DFT results

Mo$_{2}$Nb (P$\bar{3}$m1), (10$\bar{1}$0) surface, 15.5 Å film | WC | work function 4.07 eV
TiSiO4 (Cmmm) | LAK | electron effective mass 0.94 m_0
GeO$_{6}$Ti$_{2}$ (C222) | GW (G₀W₀@PBE) | calculated band-gap energy 6.12 eV
thortveitite-type indium disilicate, (110) surface, 15.6 Å film | PBE0@PBE | calculated band-gap energy 4.91 eV
Cd2MgSe3 (I-4m2), (100) surface, 4.3 Å film | PBEsol | surface formation energy 0.34 J/m²
potassium chloride, slab cut parallel to the (110) plane, about 8 Å thick, with Na for the outermost K | PBE | E$_{vac}$ − E$_{CBM}$ 2.63 eV
Ba$_{2}$MnO$_{6}$Zr (P4/mmm) | PBE (remark: not the ground state) | magnetization M 0.30 Bohr magnetons per atom
copper(II) oxide (P4$_{2}$/mmc), (101) surface, 7.7 Å film | RPBE | work function 4.79 eV [experimental value: CuO (C2/c): work function 5.34 eV (photoelectric threshold of semiconductor, surface possibly not fully clean)]
BiSb3Te5Se, sheet | PBEsol (remark: doubtful) | E$_{vac}$ − E$_{CBM}$ 4.35 eV
Si2CGe (P3m1), neutral Ge vacancy (site 1 of 2), 32-atom cell, from the pure elements | BLYP (remark: doubtful: it includes the strain energy of another functional's geometry) | E$_{form}$ -2.66 eV
HfN$_{3}$NbZr (P3m1), (11$\bar{2}$0) surface, 6.4 Å film | r2SCAN | electronic density of states near the Fermi level (within about 0.2 eV) 0.503 states/eV per atom
ClFRb$_{2}$ (P4/mbm) | PBE | relative permittivity ε$_{r}$ (electronic contribution, averaged over directions) 2.305
sinoite (disilicon dinitride oxide), (110) surface, 14.1 Å film | PBE | E$_{vac}$ − E$_{CBM}$ 2.85 eV
Ba$_{3}$O$_{9}$W$_{2}$ (R$\bar{3}$c) | r2SCAN (remark: doubtful: it includes the strain energy of another functional's geometry) | E$_{form}$ -2.89 eV per atom
α-cristobalite GeO2 (P41212) | PBEsol | calculated lowest direct band-gap energy E$_{dir}$ 3.376 eV [experimental value: GeO2 (rutile, P42/mnm): band gap 4.68 eV]
La$_{2}$P$_{2}$TeZn (P$\bar{6}$m2), (11$\bar{2}$0) surface, 4.6 Å film | PBE | ionization potential 4.81 eV
CoFeNi (P3m1), (11$\bar{2}$0) surface, 6.0 Å film | PET-OMat-S (machine-learned potential) | surface formation energy 2.21 J/m²
PdIr3Co6 (Pm) | SevenNet-0 (machine-learned potential) | V/N 12.6 Å^3/atom
Ba2GeSi (Amm2), (010) surface, 5.0 Å film | AM05 (remark: doubtful: it includes the strain energy of another functional's geometry) | surface formation energy 0.84 J/m²
PtS$_{3}$Se$_{3}$Sn$_{2}$ (Cm) | r²SCAN+rVV10 | mean interlayer distance 5.901 Å
TiTaRu2 (Fm-3m), neutral Ru vacancy, 32-atom cell | PBE | mean radial displacement of the defect's first coordination shell (positive outward) -0.082 Å | max. displacement of host atoms 0.093 Å
Br$_{3}$I$_{3}$La$_{2}$ (P3), neutral $\mathrm{Br_{I}}$ center, 24-atom cell | PBEsol | mean radial displacement of the defect's first coordination shell (positive outward) -0.023 Å | max. displacement of host atoms 0.060 Å
rock salt lead sulphide, (001) surface, 15.0 Å film | PBE | avg. NN distance r$_{NN}$ 2.864 Å | film thickness measured between the outermost atomic centers 11.82 Å | shortest nearest-neighbor distance 2.820 Å
Al$_{5}$Cu (P2/m), (001) surface, 20.0 Å film | PW91 (remark: doubtful: it includes the strain energy of another functional's geometry) | surface formation energy 0.79 J/m²